With r2SCAN+rVV10, we obtain for Sn2P2Se6 in P21/c an rms vibrational amplitude of tin along a single axis at T = 0 K of 0.052 Å, an rms vibrational amplitude of phosphorus along a single axis at T = 0 K of 0.048 Å and an rms vibrational amplitude of selenium along a single axis at T = 0 K of 0.048 Å. Calculations on PtLa2CaO6 in P21/c with r2SCAN yield an rms vibrational amplitude of calcium along a single axis at T = 0 K of 0.043 Å, an rms vibrational amplitude of lanthanum along a single axis at T = 0 K of 0.034 Å, an rms vibrational amplitude of platinum along a single axis at T = 0 K of 0.025 Å and an rms vibrational amplitude of oxygen along a single axis at T = 0 K of 0.059 Å. Calculations on Sm2O2Te in I4/mmm with r2SCAN yield an rms vibrational amplitude of samarium along a single axis at T = 0 K of 0.032 Å, an rms vibrational amplitude of oxygen along a single axis at T = 0 K of 0.054 Å and an rms vibrational amplitude of tellurium along a single axis at T = 0 K of 0.042 Å. Calculations on InMn2CuSe4 in I-42m with r2SCAN+rVV10 yield an rms vibrational amplitude of copper along a single axis at T = 0 K of 0.056 Å, an rms vibrational amplitude of manganese along a single axis at T = 0 K of 0.052 Å, an rms vibrational amplitude of indium along a single axis at T = 0 K of 0.043 Å and an rms vibrational amplitude of selenium along a single axis at T = 0 K of 0.045 Å. Calculations on SnCo in P6/mmm with r2SCAN yield an rms vibrational amplitude of cobalt along a single axis at T = 0 K of 0.042 Å and an rms vibrational amplitude of tin along a single axis at T = 0 K of 0.036 Å. Calculations on Sr2OTe in P4/nmm with r2SCAN+rVV10 yield an rms vibrational amplitude of strontium along a single axis at T = 0 K of 0.044 Å, an rms vibrational amplitude of oxygen along a single axis at T = 0 K of 0.060 Å and an rms vibrational amplitude of tellurium along a single axis at T = 0 K of 0.041 Å. Calculations on TaAg3S4 in Pmn21 with r2SCAN yield an rms vibrational amplitude of silver along a single axis at T = 0 K of 0.060 Å, an rms vibrational amplitude of tantalum along a single axis at T = 0 K of 0.036 Å and an rms vibrational amplitude of sulfur along a single axis at T = 0 K of 0.058 Å. With r2SCAN, we obtain for Sc2P3N7 in P-421m an rms vibrational amplitude of scandium along a single axis at T = 0 K of 0.043 Å, an rms vibrational amplitude of phosphorus along a single axis at T = 0 K of 0.036 Å and an rms vibrational amplitude of nitrogen along a single axis at T = 0 K of 0.051 Å. Calculations on Ga2CaSrN2 in P4mm with r2SCAN yield an rms vibrational amplitude of strontium along a single axis at T = 0 K of 0.038 Å, an rms vibrational amplitude of calcium along a single axis at T = 0 K of 0.050 Å, an rms vibrational amplitude of gallium along a single axis at T = 0 K of 0.048 Å and an rms vibrational amplitude of nitrogen along a single axis at T = 0 K of 0.060 Å. With r2SCAN, we obtain for MoCa2N3 in P-1 an rms vibrational amplitude of calcium along a single axis at T = 0 K of 0.050 Å, an rms vibrational amplitude of molybdenum along a single axis at T = 0 K of 0.033 Å and an rms vibrational amplitude of nitrogen along a single axis at T = 0 K of 0.062 Å. With r2SCAN, we obtain for 2H delafossite GaCuO2 an rms vibrational amplitude of copper along a single axis at T = 0 K of 0.047 Å, an rms vibrational amplitude of gallium along a single axis at T = 0 K of 0.035 Å and an rms vibrational amplitude of oxygen along a single axis at T = 0 K of 0.050 Å. Calculations on Mg4Te3Se in P-4m2 with r2SCAN+rVV10 yield an rms vibrational amplitude of magnesium along a single axis at T = 0 K of 0.063 Å, an rms vibrational amplitude of tellurium along a single axis at T = 0 K of 0.044 Å and an rms vibrational amplitude of selenium along a single axis at T = 0 K of 0.047 Å. With r2SCAN, we obtain for BaSi2B2O8 in Pnma an rms vibrational amplitude of barium along a single axis at T = 0 K of 0.037 Å, an rms vibrational amplitude of silicon along a single axis at T = 0 K of 0.039 Å, an rms vibrational amplitude of boron along a single axis at T = 0 K of 0.050 Å and an rms vibrational amplitude of oxygen along a single axis at T = 0 K of 0.055 Å. With r2SCAN+rVV10, we obtain for Rb3PS4 in Pnma an rms vibrational amplitude of rubidium along a single axis at T = 0 K of 0.057 Å, an rms vibrational amplitude of phosphorus along a single axis at T = 0 K of 0.050 Å and an rms vibrational amplitude of sulfur along a single axis at T = 0 K of 0.062 Å. Calculations on Al2SrS4 in Cccm with r2SCAN yield an rms vibrational amplitude of strontium along a single axis at T = 0 K of 0.047 Å, an rms vibrational amplitude of aluminum along a single axis at T = 0 K of 0.052 Å and an rms vibrational amplitude of sulfur along a single axis at T = 0 K of 0.054 Å. Calculations on SbTe in P-3m1 with r2SCAN+rVV10 yield an rms vibrational amplitude of antimony along a single axis at T = 0 K of 0.044 Å and an rms vibrational amplitude of tellurium along a single axis at T = 0 K of 0.041 Å. With r2SCAN, we obtain for ScB4 in P4/mbm an rms vibrational amplitude of scandium along a single axis at T = 0 K of 0.049 Å and an rms vibrational amplitude of boron along a single axis at T = 0 K of 0.054 Å. Calculations on Cr4GaCuSe8 in F-43m with r2SCAN yield an rms vibrational amplitude of copper along a single axis at T = 0 K of 0.049 Å, an rms vibrational amplitude of gallium along a single axis at T = 0 K of 0.042 Å, an rms vibrational amplitude of chromium along a single axis at T = 0 K of 0.042 Å and an rms vibrational amplitude of selenium along a single axis at T = 0 K of 0.040 Å. Calculations on scheelite-type TcNaO4 with r2SCAN yield an rms vibrational amplitude of sodium along a single axis at T = 0 K of 0.076 Å, an rms vibrational amplitude of technetium along a single axis at T = 0 K of 0.041 Å and an rms vibrational amplitude of oxygen along a single axis at T = 0 K of 0.067 Å. Calculations on Dy2Sn2O7 in Fd-3m with r2SCAN yield an rms vibrational amplitude of dysprosium along a single axis at T = 0 K of 0.032 Å, an rms vibrational amplitude of tin along a single axis at T = 0 K of 0.028 Å and an rms vibrational amplitude of oxygen along a single axis at T = 0 K of 0.054 Å. Calculations on orthorhombic AgCsCl2 with r2SCAN+rVV10 yield an rms vibrational amplitude of cesium along a single axis at T = 0 K of 0.051 Å, an rms vibrational amplitude of silver along a single axis at T = 0 K of 0.056 Å and an rms vibrational amplitude of chlorine along a single axis at T = 0 K of 0.065 Å. With r2SCAN+U, we obtain for CrZrSnO6 in P42nm an rms vibrational amplitude of chromium along a single axis at T = 0 K of 0.036 Å, an rms vibrational amplitude of zirconium along a single axis at T = 0 K of 0.035 Å, an rms vibrational amplitude of tin along a single axis at T = 0 K of 0.030 Å and an rms vibrational amplitude of oxygen along a single axis at T = 0 K of 0.055 Å. With r2SCAN, we obtain for β-ZrSi in Cmcm an rms vibrational amplitude of zirconium along a single axis at T = 0 K of 0.033 Å and an rms vibrational amplitude of silicon along a single axis at T = 0 K of 0.045 Å. Calculations on CuMgYP2 in P3m1 with r2SCAN yield an rms vibrational amplitude of yttrium along a single axis at T = 0 K of 0.039 Å, an rms vibrational amplitude of magnesium along a single axis at T = 0 K of 0.056 Å, an rms vibrational amplitude of copper along a single axis at T = 0 K of 0.054 Å and an rms vibrational amplitude of phosphorus along a single axis at T = 0 K of 0.049 Å. Calculations on CaCs2F4 in I4/mmm with r2SCAN yield an rms vibrational amplitude of cesium along a single axis at T = 0 K of 0.047 Å, an rms vibrational amplitude of calcium along a single axis at T = 0 K of 0.047 Å and an rms vibrational amplitude of fluorine along a single axis at T = 0 K of 0.077 Å. With r2SCAN, we obtain for RhNaRb2F6 in Fm-3m an rms vibrational amplitude of rubidium along a single axis at T = 0 K of 0.050 Å, an rms vibrational amplitude of sodium along a single axis at T = 0 K of 0.060 Å, an rms vibrational amplitude of rhodium along a single axis at T = 0 K of 0.034 Å and an rms vibrational amplitude of fluorine along a single axis at T = 0 K of 0.068 Å. With r2SCAN, we obtain for PdCsF3 in Pm-3m an rms vibrational amplitude of cesium along a single axis at T = 0 K of 0.042 Å, an rms vibrational amplitude of palladium along a single axis at T = 0 K of 0.035 Å and an rms vibrational amplitude of fluorine along a single axis at T = 0 K of 0.067 Å. With r2SCAN, we obtain for TiAl4O8 in C2/m an rms vibrational amplitude of aluminum along a single axis at T = 0 K of 0.042 Å, an rms vibrational amplitude of titanium along a single axis at T = 0 K of 0.040 Å and an rms vibrational amplitude of oxygen along a single axis at T = 0 K of 0.051 Å. With r2SCAN+U, we obtain for double perovskite MnNiDy2O6 an rms vibrational amplitude of dysprosium along a single axis at T = 0 K of 0.030 Å, an rms vibrational amplitude of nickel along a single axis at T = 0 K of 0.037 Å, an rms vibrational amplitude of manganese along a single axis at T = 0 K of 0.033 Å and an rms vibrational amplitude of oxygen along a single axis at T = 0 K of 0.053 Å. Calculations on TiSb3S8 in R-3m with r2SCAN+rVV10 yield an rms vibrational amplitude of titanium along a single axis at T = 0 K of 0.050 Å, an rms vibrational amplitude of antimony along a single axis at T = 0 K of 0.040 Å and an rms vibrational amplitude of sulfur along a single axis at T = 0 K of 0.055 Å. Calculations on monoclinic Lu2O3 in C2/m with r2SCAN yield an rms vibrational amplitude of lutetium along a single axis at T = 0 K of 0.030 Å and an rms vibrational amplitude of oxygen along a single axis at T = 0 K of 0.054 Å. Calculations on Co3MgBiO8 in R-3m with r2SCAN+U yield an rms vibrational amplitude of bismuth along a single axis at T = 0 K of 0.027 Å, an rms vibrational amplitude of magnesium along a single axis at T = 0 K of 0.050 Å, an rms vibrational amplitude of cobalt along a single axis at T = 0 K of 0.032 Å and an rms vibrational amplitude of oxygen along a single axis at T = 0 K of 0.050 Å.